Simulation summary

Task: estimate the ωB97X-D3(BJ) result for gaseous IMe⁺ (doublet, cation of: 1,3-dimethylimidazol-2-ylidene).
Answer: minimum C-H bond length 1.088 Å, length of the longest C–H bond 1.098 Å, minimum N-C bond length 1.319 Å, length of the longest N–C bond 1.469 Å and bond length d_C–C 1.362 Å

Task: estimate the ωB97X-D3(BJ) result for gaseous chd⁺ (doublet, cation of: 1,3-cyclohexadiene).
Answer: minimum C-H bond length 1.094 Å, length of the longest C–H bond 1.112 Å, shortest C–C bond distance 1.389 Å and bond length r_max(C–C) 1.531 Å

Q: What does ωB97X-D3(BJ) give for gaseous CH2NMe2 (name: dimethylaminomethyl radical)?
A: The minimum C-H bond length is 1.083 Å, the length of the longest C–H bond is 1.100 Å, the minimum C-N bond length is 1.380 Å and the length of the longest C–N bond is 1.448 Å.

Q: What does ωB97X-D3(BJ) give for gaseous SiMe2(OSiMe3)2⁺ (doublet, cation of: octamethyltrisiloxane)?
A: The minimum C-H bond length is 1.096 Å, the length of the longest C–H bond is 1.105 Å, the minimum Si-C bond length is 1.836 Å, the length of the longest Si–C bond is 2.205 Å, the minimum Si-O bond length is 1.589 Å and the length of the longest Si–O bond is 1.699 Å.

Task: estimate the ωB97X-D3(BJ) result for gaseous iPr-amd (name: the neutral radical of the N,N'-diisopropylacetamidinato ligand).
Answer: minimum C-H bond length 1.097 Å, length of the longest C–H bond 1.105 Å, shortest C–C bond distance 1.517 Å, bond length r_max(C–C) 1.528 Å, minimum C-N bond length 1.321 Å and length of the longest C–N bond 1.455 Å

Q: What does ωB97X-D3(BJ) give for gaseous MeNH2 (name: methylamine)?
A: The minimum C-H bond length is 1.093 Å, the length of the longest C–H bond is 1.100 Å, the distance between C and N is 1.462 Å and the distance between bonded nitrogen and hydrogen atoms is 1.012 Å.

Q: What does ωB97X-D3(BJ) give for gaseous CH2=CMeCOOMe⁺ (doublet, cation of: methyl methacrylate)?
A: The minimum C-H bond length is 1.094 Å, the length of the longest C–H bond is 1.106 Å, the minimum C-O bond length is 1.219 Å, the length of the longest C–O bond is 1.468 Å, the shortest C–C bond distance is 1.387 Å and the bond length r_max(C–C) is 1.496 Å.

Task: estimate the ωB97X-D3(BJ) result for gaseous EtCHO (name: propanal).
Answer: minimum C-H bond length 1.091 Å, length of the longest C–H bond 1.111 Å, shortest C–C bond distance 1.507 Å, bond length r_max(C–C) 1.521 Å and distance between bonded carbon and oxygen atoms 1.203 Å

Q: What does ωB97X-D3(BJ) give for gaseous nOctSH (name: 1-octanethiol)?
A: The minimum C-H bond length is 1.100 Å, the length of the longest C–H bond is 1.105 Å, the bond length d_C–C is 1.528 Å, the distance between bonded carbon and sulfur atoms is 1.813 Å and the distance between bonded sulfur and hydrogen atoms is 1.343 Å.

Task: estimate the ωB97X-D3(BJ) result for gaseous Me-amd⁻ (singlet, anion of: the neutral radical of the N,N'-dimethylacetamidinato ligand).
Answer: minimum C-H bond length 1.099 Å, length of the longest C–H bond 1.117 Å, minimum C-N bond length 1.331 Å, length of the longest C–N bond 1.441 Å and bond length d_C–C 1.529 Å

Q: What does ωB97X-D3(BJ) give for gaseous tfac (name: the neutral radical of the trifluoroacetylacetonato ligand)?
A: The minimum C-H bond length is 1.094 Å, the length of the longest C–H bond is 1.100 Å, the shortest C–C bond distance is 1.450 Å, the bond length r_max(C–C) is 1.554 Å, the minimum C-O bond length is 1.219 Å and the length of the longest C–O bond is 1.224 Å.

Task: estimate the ωB97X-D3(BJ) result for gaseous OEt (name: ethoxyl radical) (remark: a structure keeps a stray imaginary mode).
Answer: minimum C-H bond length 1.092 Å, length of the longest C–H bond 1.107 Å, C–C distance 1.522 Å and distance between bonded carbon and oxygen atoms 1.368 Å

Task: estimate the ωB97X-D3(BJ) result for gaseous nBuOH (name: 1-butanol).
Answer: minimum C-H bond length 1.101 Å, length of the longest C–H bond 1.108 Å, shortest C–C bond distance 1.520 Å, bond length r_max(C–C) 1.527 Å, distance between bonded carbon and oxygen atoms 1.425 Å and distance between bonded oxygen and hydrogen atoms 0.963 Å

Q: What does ωB97X-D3(BJ) give for gaseous nPrCHO (name: butanal)?
A: The minimum C-H bond length is 1.101 Å, the length of the longest C–H bond is 1.120 Å, the shortest C–C bond distance is 1.509 Å, the bond length r_max(C–C) is 1.527 Å and the distance between bonded carbon and oxygen atoms is 1.207 Å.

Task: estimate the ωB97X-D3(BJ) result for gaseous CH2NHMe (name: methylaminomethyl radical).
Answer: minimum C-H bond length 1.083 Å, length of the longest C–H bond 1.098 Å, minimum C-N bond length 1.383 Å, length of the longest C–N bond 1.450 Å and distance between bonded nitrogen and hydrogen atoms 1.008 Å

Task: estimate the ωB97X-D3(BJ) result for gaseous Me2O⁺ (doublet, cation of: dimethyl ether).
Answer: minimum C-H bond length 1.088 Å, length of the longest C–H bond 1.103 Å and distance between bonded carbon and oxygen atoms 1.407 Å